First-principles data

formula & symmetry & functional & result \\
\hline
CoGe$_{3}$Ni$_{2}$Si$_{3}$ & I$\bar{4}$m2 & PET-OMat-S (machine-learned potential) & elastic tensor component C$_{44}$ 37.49 GPa; ν (Hill average) 0.380; polycrystalline longitudinal sound velocity 5.426 km/s; polycrystalline shear wave velocity 2.391 km/s; Debye temperature derived from elastic moduli 331.6 K \\
CoNiAl$_{4}$ & P4/nmm & MACE-MPA-0 (machine-learned potential) & elastic tensor component C$_{44}$ 48.80 GPa \\